First-principles data

* CCrV in P3m1, #156: RPA@PBEsol (remark: doubtful: it includes the strain energy of another functional's geometry) formation energy -0.32 eV/atom
* GeIn<sub>2</sub>MgN<sub>4</sub> in I-42m, #121: PBEsol formation energy -0.34 eV/atom
* B<sub>4</sub>ScV in Immm, #71: RPA@r²SCAN formation energy -0.82 eV/atom
* Sr2Au3Si in R-3m: r2SCAN formation energy -0.55 eV/atom
* NaSbTe<sub>2</sub> in P4mm, #99: SCAN (remark: doubtful: it includes the strain energy of another functional's geometry) formation energy -0.46 eV/atom
* LaSiZn<sub>3</sub> in P4mm, #99: LDA (remark: doubtful: it includes the strain energy of another functional's geometry) formation energy -0.40 eV/atom
* Ge4STe3 in R-3m: LDA formation energy -0.11 eV/atom
* C11b AlCr<sub>2</sub> in I4/mmm, #139: mBEEF formation energy 0.01 eV/atom [expt.: formation enthalpy -32.7 kJ/mol (C11)]
* As<sub>2</sub>Rh<sub>3</sub> in P-3m1, #164: r2SCAN formation energy -0.35 eV/atom
* O<sub>5</sub>TeTi<sub>3</sub> in P31m, #157: r²SCAN+D3(BJ)-ATM formation energy -2.75 eV/atom
* Ru2NiCu in R-3m: PBEsol formation energy 0.23 eV/atom
* Ti3MgC in Pm-3m: PBEsol formation energy -0.37 eV/atom
* NiPtTe<sub>10</sub> in C2/m, #12: PBEsol formation energy -0.14 eV/atom
* ordered Hg<sub>0.75</sub>Zn<sub>0.25</sub>Te in R3m, #160: TPSS (remark: doubtful: it includes the strain energy of another functional's geometry) formation energy -0.17 eV/atom
* AlHfIrRu in F-43m, #216: mBEEF formation energy -1.10 eV/atom
* Al<sub>3</sub>Au<sub>2</sub> in P-3m1, #164: PET-MAD-S 1.6 (machine-learned potential) formation energy -0.36 eV/atom
* Al<sub>2</sub>BLaPt<sub>2</sub> in P4/mmm, #123: r2SCAN formation energy -0.73 eV/atom
* Cd<sub>2</sub>Mg<sub>4</sub>S<sub>3</sub>Se<sub>3</sub> in P3m1, #156: PBEsol formation energy -1.08 eV/atom
* BiGeTe<sub>2</sub> in R-3m, #166: r2SCAN formation energy 0.01 eV/atom
* H<sub>2</sub>SeSr<sub>2</sub> in I4/mmm, #139: RPA@r²SCAN formation energy -1.30 eV/atom
* Pt<sub>4</sub>Sn in I4/m, #87: LAK formation energy -0.21 eV/atom
* MoAu2Cu in P4mm: HSE06 (remark: doubtful: it includes the strain energy of another functional's geometry) formation energy 0.20 eV/atom
* Se<sub>4</sub>SnTi in C2/m, #12: HSE06+D3(BJ) formation energy -0.79 eV/atom
* ordered In<sub>0.8</sub>Ga<sub>0.2</sub>P<sub>0.6</sub>Sb<sub>0.4</sub> in Imm2, #44: AM05 (remark: doubtful: it includes the strain energy of another functional's geometry) formation energy -0.14 eV/atom
* ordered In<sub>0.8</sub>Ga<sub>0.2</sub>Sb<sub>0.6</sub>As<sub>0.4</sub> in R3m, #160: optB86b-vdW (remark: doubtful: it includes the strain energy of another functional's geometry) formation energy -0.10 eV/atom
* CuLiPd<sub>6</sub>Pt<sub>4</sub> in I4/mmm, #139: PBEsol formation energy -0.10 eV/atom
* AuZn<sub>4</sub>Zr in P6/mmm, #191: PET-OMAD-S (machine-learned potential) formation energy -0.31 eV/atom
* Al<sub>2</sub>CuPt in Fm-3m, #225: PBEsol formation energy -0.66 eV/atom
* CsH<sub>6</sub>RuY in F-43m, #216: LDA formation energy -0.33 eV/atom
* Nb3CoAl3Si2 in P-62m: MACE-MPA-0 (machine-learned potential) formation energy -0.52 eV/atom
* BaSr2CdTe4 in P2/m: PBEsol formation energy -1.30 eV/atom
* ordered PbS<sub>0.25</sub>Se<sub>0.5</sub>Te<sub>0.25</sub> in R3m, #160: MS1 (remark: doubtful: it includes the strain energy of another functional's geometry) formation energy -0.46 eV/atom